{"formula": "amorphous InGaZnO₄ with a low mass density of 5.53 g cm⁻³", "case": "In atom (neighbours O at 2.07, 2.14, 2.32 and 2.52 Å; H at 1.69 Å; nearest metal Zn at 3.17 Å; 1.69 Å from the defect) at an O vacancy holding two H (charge 0; as two H on metals; the missing O was bonded to 2 In and 2 Zn; nearest metals In at 2.0 Å, Zn at 2.2 Å, In at 2.3 Å, Zn at 2.5 Å and Zn at 3.5 Å)", "xc": "HSE06 ΔSCF on r²SCAN geometries", "remark": "not checked against measurements; a learned potential made the glass", "In 3d core-level binding energy shift relative to the In average in the defect-free film [eV]": -0.05}